Computed values

rev-vdW-DF2 gives atomic H adlayer on Ir(100) (1.19 nm² cell) a mean formation energy per adsorbate (0.8 per nm², against H2(g)) of -0.64 eV, a mean formation energy per adsorbate (2.5 per nm², against H2(g)) of -0.65 eV, a mean formation energy per adsorbate (5.0 per nm², against H2(g)) of -0.66 eV, a mean formation energy per adsorbate (7.6 per nm², against H2(g)) of -0.67 eV, a mean formation energy per adsorbate (10.1 per nm², against H2(g)) of -0.67 eV and a mean formation energy per adsorbate (13.4 per nm², against H2(g)) of -0.68 eV.
r²SCAN with HSE06 band edges + a polaron self-interaction correction predicts that the B_Zr defect in ZrSiO₄ (I4₁/amd, tetragonal) (remark: this method missed its lab check on levels) has a zero phonon line (electron capture at charge 0) of 4.70 eV, a relaxation energy (electron capture at charge 0) of 1.25 eV, a mean phonon energy (electron capture at charge 0) of 81 meV, a lower bound on the Huang Rhys factor (electron capture at charge 0) of 15.4, a classical barrier to nonradiative capture (electron capture at charge 0) of 2.38 eV and an emission width at 300 K (electron capture at charge 0) of 0.78 eV.
r²SCAN-D4/SMD//B3LYP-D4 predicts that the aqueous cleavage of the Si-O bond of Si-OH at a corner of the cube Si8O12, whose other corners bear H (a cluster model of SiO2) by H3PO4 (3 further explicit waters, etchant at 1 mol/L, associative path) (remark: this method missed its lab check; the change with temperature is unreliable; a structure keeps a stray imaginary mode; the vibrations don't confirm a saddle) has a log10 of the Eyring rate per bond in s⁻¹ (80 °C, 1 mol/L of etchant) of 0.5 and a log10 of the Eyring rate per bond in s⁻¹ (160 °C, 1 mol/L of etchant) of 0.6.
r2SCAN predicts that Be and Ti co-doped wurtzite GaN (16.7% and 16.7% of cation sites, respectively) (stress-free, one quasi-random Ga32Be8Ti8N48 cell, uniform polarization reversal through the layered hexagonal structure) (remark: the same calculation in r2SCAN+rVV10 missed its lab check; real films switch at far lower fields) has an intrinsic coercive field from the path's steepest slope (forward) of 25.5 MV/cm and an intrinsic coercive field from the path's steepest slope (backward) of 25.1 MV/cm.
RPBE on rescaled r²SCAN geometries gives a freestanding 1.19-nm-thick (101)-oriented thin film of MoSi₂ (I4/mmm, tetragonal) (12 atomic layers, both faces Si-terminated and cut 0.99 Å above the next Mo layer, with 7.4 F atoms/nm² adsorbed in an ordered layer on the top face) (remark: not checked against measurements) an adsorption energy per F atom (against ½ F2, negative if bound, without zero-point energy) of -3.73 eV.
r²SCAN+rVV10 predicts that the band of the Hf-O stretch of O bonded to Hf and Si (mixed with the motion of the slab's own bonds; Si-O stretch of O bonded to Hf and Si; one mode per cell) at the reacting site after the step O-H* + Hf(NEtMe)4 → O-Hf(NEtMe)3* + HNEtMe on fully passivated Si(100)-2×1 with one OH on each dimer atom along one side of the row and one H on each along the other (1.2 nm² cell) (remark: the product may have lower forms) has a mean length of the stretching bonds of 1.961 Å, a Cartesian force constant between the bond's two atoms (along the bond) of 19.3 eV/Å² and a share of the named motion in the band of 52 %.
r2SCAN gives ZnTe (F-43m) with Br on 1.56% of the Te sites (2.8×10²⁰ cm⁻³) (periodic array of neutral dopants, at the undoped r2SCAN+rVV10 lattice, no spin-orbit coupling) (remark: the same calculation in HSE06 missed its lab check; the Fermi level is uncertain; the sampled k-points may miss some valleys) a Fermi level above the valence band edge of 2.335 eV and a rise of the absorption edge of 0.523 eV.
ωB97X-D3(BJ) predicts that the gas-phase formation of TiCl₄ and Al(CH₃)Cl₂ from Ti(CH₃)Cl₃ and AlCl₃ via ligand exchange has a Ti-Cl distance (new bond in the first product) of 2.16 Å, a Ti-Cl Mayer bond order (new bond in the first product) of 1.20, a Hirshfeld charge on the Ti in the first product of 0.42 e, a Al-C distance (new bond in the second product) of 1.93 Å, a Al-C Mayer bond order (new bond in the second product) of 1.13 and a Hirshfeld charge on the Al in the second product of 0.56 e.
PBEsol gives the band of the in-plane vibration of H bonded to three Ru (the lower in wavenumber of 2 such; one mode per cell) at the reacting site before the step SiH3* → SiH2* + H* (earlier: SiH4 dissociates at its bond to H) on bare Ru(0001) (1.0 nm² cell) (remark: such values missed their lab check in r2SCAN+rVV10; other bonds also changed, which the equation doesn't show) a harmonic wavenumber of 715 cm-1.
r²SCAN on r²SCAN+rVV10 geometries gives 2H-MoSe₂ (space group P63/mmc) with Br replacing 1% of the Se atoms (3.2×10²⁰ cm⁻³) (bulk layered crystal, periodic array of neutral dopants, at the undoped r2SCAN+rVV10 lattice, no spin-orbit coupling) (remark: not checked against measurements) an energy of the conduction valley at 0.25 of the way from K to H relative to the band edge (undoped host) of 0.179 eV, a change on doping in the energy of the conduction valley at 0.25 of the way from K to H relative to the band edge of 0.066 eV, a depth of the valence valley at K below the valence band edge (undoped host) of 0.323 eV and a change on doping in the depth of the valence valley at K below the valence band edge of -0.007 eV.
HSE06 predicts that the Ag_Zr defect in monoclinic ZrO₂ (charge -2, spin 1/2, about C1 symmetry, nucleus: O with 3 Zr at 2.15 to 2.23 Å and 1 Ag at 2.21 Å, 2.21 Å from the atom with the most spin) has an isotropic ¹⁷O hyperfine coupling a of -50.9 MHz, an axial ¹⁷O hyperfine coupling b (A∥ = a + 2b) of -20.6 MHz, a quadrupole coupling eQVzz/h of ¹⁷O of -1.97 MHz, a field-gradient asymmetry η of 0.28, a net spin on the atom (in its Voronoi cell) of 0.120 electrons and a net s spin on the atom (in its PAW sphere) of 0.007 electrons.
HSE06 ΔSCF on r²SCAN+rVV10 geometries gives a C atom (in C6H18BiClSbSi2; bonded to 3 H and Si; one of 6 alike) of the adsorbed product of the step O-BiCl2* + Sb(SiMe3)3 → O-BiCl(Sb(SiMe3)2)* + SiMe3Cl (earlier: BiCl3 binds at O-H and loses Cl as HCl) on hydroxylated α-cristobalite SiO₂(101) (single silanols, 4.9 OH/nm²) (coverage 0.61 per nm²) (remark: its lab check passed, but had no case like this; the product may have lower forms; less sure, as electrons probably drifted into a level that the hole pulls down) a core-level C 1s binding energy (from the vacuum level of the adsorbate-free surface, calibrated to one measured line) of 289.46 eV.